Simulation summary

Task: estimate the PBEsol ΔSCF on r²SCAN geometries result for a Re atom occupying an In lattice site (ReIn) in ZB InP (charge 0, atom: P with 1 Re at 2.30 Å and 3 In at 2.61 Å, 2.3 Å from the defect) (remark: such values missed their lab check, which had only other elements; one k-point can split like atoms by about 0.3 eV).
Answer: P 2p core-level shift relative to the perfect crystal 0.18 eV

Q: What does r²SCAN ΔSCF give for the P–Hf complex (PSi–HfSi) in β-Si3N4 (charge -3, atom: P with 2 N at 1.83 to 1.84 Å, part of the defect) (remark: such values missed their lab check, which had only other elements)?
A: The ΔEB(P 2p) relative to P_Si (q = +1) is -6.22 eV, the P 2p BE shift due to initial-state effects, relative to the P-on-Si defect at q = +1 is -5.81 eV and the final-state contribution to the P 2p core-level shift relative to P on the Si site in charge state +1 is -0.41 eV.

Q: What does PBEsol ΔSCF on r²SCAN geometries give for the Si–Cd complex (SiGa–CdGa) in zinc-blende GaP (charge 0, atom: P with 1 Si at 2.24 Å, 2 Ga at 2.37 Å and 1 Cd at 2.53 Å, 2.2 Å from the defect) (remark: such values missed their lab check, which had only other elements; one k-point can split like atoms by about 0.3 eV)?
A: The P 2p core-level shift relative to the perfect crystal is 0.03 eV.